We ran a mean-field microkinetic model on rev-vdW-DF2 (worse than guessing on published processes) on the thermal ALD cycle Rh(CH₂CHCH₂)(CO)₂ / purge / HCOOH / purge for Rh on Rh(111) (doses: 10 Pa for 2 s then 100 Pa for 10 s, with 5 s purges) (remark: this model missed its lab check; the model has no sink for the precursor's carbon, so any that stays limits growth; by-products leave only because the model's crowding weakens their binding; self-limited growth, with solid C favoured) and found that its net growth per cycle (GPC) of Rh at 200 °C is 0.21 atoms/nm².